Computed values

## CsBi2F7 [Cmm2]
r²SCAN results
theoretical density: 5.91 g/cm3
energy above the lowest-energy combination of other phases: 17 meV atom⁻¹
cohesion energy: 3.84 eV/atom